First-principles data

Calculations on orthorhombic ZnSiO$_3$ [Ibam, no. 72] (C2/c starting geometry) with SevenNet-0 (machine-learned potential) yield an enthalpy of formation of -2.28 eV per atom. Measurements on ZnSiO3 (phase not stated) find a formation enthalpy of -1260 kJ/mol (298 K). Calculations on orthorhombic MnRu$_2$Co [Imm2, no. 44] with r2SCAN (remark: doubtful: it includes the strain energy of another functional's geometry) yield an enthalpy of formation of 0.09 eV per atom. With PBE+D3(BJ), we obtain for monoclinic ordered In$_{0.5}$Ga$_{0.5}$As$_{0.75}$Sb$_{0.25}$ [Pm, no. 6] (remark: doubtful: it includes the strain energy of another functional's geometry) an enthalpy of formation of -0.14 eV per atom. Calculations on ZrSSe [P-6m2] with PET-OMat-S (machine-learned potential) (remark: doubtful: it includes the strain energy of another functional's geometry) yield an enthalpy of formation of -1.26 eV per atom.